Calculated properties

1. W₂NiP₃(100) [C2/m, No. 12], a half-occupied layer of P termination above P and W₂P: r²SCAN work function 4.79 eV
2. BaNi₂Ge₂(110) [I4/mmm, No. 139], a half-occupied layer of BaGe₂ termination above 2 Ni: r²SCAN work function 3.20 eV
3. ZnMoN2 [P63mc], (10-11) surface, ending in Mo over N: r²SCAN work function 4.52 eV
4. Ba₃Ag₄Bi₄(001) [Immm, No. 71], BaBi₂ termination above Ba: r²SCAN+rVV10 work function 3.98 eV